Computed values

Within PET-OMat-S (machine-learned potential), CaAlNbIr₂ intermetallic in I4̄m2 is found to have a formation energy of -0.63 eV/atom.
Hf5FeS6 in P-31m was studied in r2SCAN (remark: not the ground state), where its formation energy equals -1.35 eV/atom.